Calculated properties

* InTlCl3 [R3], (0001)-plane biaxial strain: +0.75%: DFT-PBEsol (remark: without LO-TO splitting) highest-frequency Γ mode without LO–TO splitting 248 1/cm